Computed values

r2SCAN run on tetragonal ScRh2Si(100) surface (I4/mmm), 4.1 Å slab finished: surface energy = 1.48 J/m2
TASK run on WC-type HfS (P-6m2), (11-20) surface, 11.7 Å film finished: density of states within about 0.2 eV of the Fermi level = 0.350 states/eV per atom
MACE-MPA-0 (machine-learned potential) run on Hg2Zn2STe3 (Cm), Al substituting for Zn (next to 4 Te), 1 in 8 finished: substitution energy = 0.08 eV
PET-MAD-S 1.6 (machine-learned potential) run on monoclinic Ga3Al2As5 (C2/m) finished: volume = 18.7 Å³/atom